First-principles data

Crystal, Symmetry, Case, Functional, Work function [eV], experimental value
YPt2Zn4, I4/mmm, (211) surface, DFT (r2SCAN), 4.22, -
cubic Cr, Im-3m, (211) slab, DFT (r2SCAN), 3.95, Cr (Im-3m): work function = 4.37 eV (clean surface)
Hf2ZnN, P63/mmc, (10-10) surface, r2SCAN+rVV10, 3.61, -
orthorhombic Zr2CuSi4, Cmcm, (170) slab, DFT (r2SCAN), 4.32, -